DFT results

orthorhombic Fe<sub>2</sub>PaF<sub>11</sub> [Ibam] by r2SCAN+U -> volume 13.3 Å³ per atom
Co2NiAl [I-4m2] by r2SCAN meta-GGA -> volume 11.4 Å³ per atom